DFT results

When Fe3GeTe2 (FGT) [P63/mmc, hexagonal] is calculated with r2SCAN, the volume is 20.3 Å³ per atom.
When MnPdCu6 [Fm-3m, cubic] is calculated with r2SCAN, the volume is 12.4 Å³ per atom.